Simulation summary

amorphous mixed oxide of indium, gallium and zinc in the atomic proportions 1:2:1, O atom (neighbours Ga at 1.85 Å (which has 4 O), Ga at 1.87 Å (4 O), Zn at 1.94 Å (3 O); 2.62 Å from the defect) at an O vacancy (charge 0; the missing O was bonded to 2 In, 1 Ga and 1 Zn; nearest metals Zn at 1.7 Å, In at 2.1 Å, In at 2.1 Å, Ga at 2.5 Å and In at 3.3 Å)
functional: r2SCAN ΔSCF
remark: not checked against measurements; a learned potential made the glass
O 1s core-level shift (CLS) from the mean O binding energy in the pristine film: 0.16 eV

CoSi₂ (Fm3̄m), vacancy-mediated Zn diffusion, substitutional on the Si site, paired with a Si vacancy, chemical potentials limited by the elemental phases or spontaneous vacancy formation, competing compounds neglected
functional: PBEsol on r2SCAN geometries
remark: the same calculation in r2SCAN missed its lab check; a structure wasn't relaxed in its final electronic state; an upper bound; diffusion in real samples may be far faster
diffusion activation energy at the equilibrium vacancy concentration under Co-rich conditions: 3.01 eV
diffusion activation energy at the equilibrium vacancy concentration under Si-rich conditions: 3.88 eV

alpha-Al2O3 (R-3c), Ca on Al's site next to La on Al's site, charge -1, atom: Ca with 6 O at 2.05 to 2.35 Å, part of the defect
functional: r2SCAN ΔSCF
remark: such values missed their lab check, which had only other elements
Ca 2p core-level shift with respect to Ca_Al in the -1 charge state: 0.16 eV
initial-state Ca 2p binding-energy shift with respect to the Ca_Al defect with charge -1: 0.23 eV
final-state contribution to the Ca 2p core-level shift relative to Ca on the Al site in charge state -1: -0.07 eV

Si vacancy with added 3 H near the interface of SiO2 on the polar faces of 4H-SiC, 0.7 Å deep in 4H-SiC, interface 1, Si-face (0001) 4H-SiC/SiO₂
functional: HSE06
remark: one site in one model; not checked against measurements
binding energy (positive if bound) relative to 3 free H atoms (Fermi level at the CBM of 4H-SiC): 10.93 eV